Calculated properties

r²SCAN run on Ge4SeTe3 in Cm, +5.4% shear strain between [010] and [001] finished: energy relative to the unstrained cell = 11.27 meV/atom, shear stress = 2.463 GPa
HSE06 run on ordered Hf1.5Ti1.5Ir in R32, #155 finished: computed band gap = 0.00 eV
r²SCAN run on Sn3PbSe2Te2 in Fmm2, #42 finished: lattice constant a = 8.768 Å, lattice constant b = 12.48 Å, lattice constant c = 9.176 Å, density = 6.459 g/cm³, mean distance to the nearest neighbour = 2.960 Å
PBEsol run on Sn2GeC5 in Imm2, #44 finished: density of states within about 0.4 eV of the Fermi level = 0.285 states/eV per atom
HSE06 run on Ir4Zn3Sn in I4/mmm finished: elastic constant C33 = 342.3 GPa, elastic constant C44 = 122.6 GPa, Poisson's ratio (Hill average) = 0.302, longitudinal speed of sound in a polycrystal = 4.824 km/s, transverse speed of sound in a polycrystal = 2.568 km/s, elastic Debye temperature = 351.7 K
r²SCAN run on Ba5As3 in P63/mcm, +4.5% biaxial strain in the (0001) plane (remark: doubtful) finished: energy relative to the unstrained cell = 31.99 meV/atom
PBEsol run on ordered Co3Al0.5Ga0.5 in P4/mmm, #123, (110) in-plane biaxial strain of +1.5% finished: lattice constant a = 3.617 Å, lattice constant c = 6.789 Å, density = 8.424 g/cm³, mean distance to the nearest neighbour = 2.480 Å, shortest distance from Ga to its first shell of neighbours = 2.479 Å, longest distance from Ga to its first shell of neighbours = 2.596 Å
r²SCAN run on Ga3BN2P2 in P3m1, #156, at p = 12 GPa finished: change in volume = -8.175 %
PBEsol run on lithium hexafluorostannate (Li2SnF6) in R3, #146, constrained to the Li2PbF6 lattice finished: shear modulus (Hill average) = 17.35 GPa, Young's modulus (Hill average) = 42.91 GPa, elastic constant C11 = 62.00 GPa, elastic constant C12 = 18.99 GPa, elastic constant C13 = 10.10 GPa
LDA run on C6Al2Cl10N2S4 in P-1, #2, at p = 1 GPa finished: mean electron effective mass = 1.65 m_e
HSE06+D3 run on HfPtSSe3 in Cm, #8 finished: lattice constant a = 12.39 Å, lattice constant b = 3.671 Å, lattice constant c = 6.072 Å, density = 7.850 g/cm³, mean distance to the nearest neighbour = 2.493 Å, β of the conventional cell = 100.1 °
PET-MAD-S 1.6 (machine-learned potential) run on Mg2Ga6N in Fm-3m finished: formation energy = 0.19 eV/atom
HSE06 run on In7P4As3 in R3m, #160, R3m chemical order, 29% hetero-pairs finished: volume = 26.8 Å³/atom
HSE06 run on Ti3AlC2 in P63/mmc, -3% biaxial strain in the (11-20) plane finished: density of states within about 0.4 eV of the Fermi level = 0.216 states/eV per atom, energy relative to the unstrained cell = 30.63 meV/atom, mean in-plane stress, positive in tension = -13.68 GPa
PBEsol run on Zr4Hg in C2/m, #12 finished: formation energy = -0.12 eV/atom
r²SCAN run on In3Ga3NP4As in P1, #1, (010) in-plane biaxial strain of +1.5% finished: volume = 21.8 Å³/atom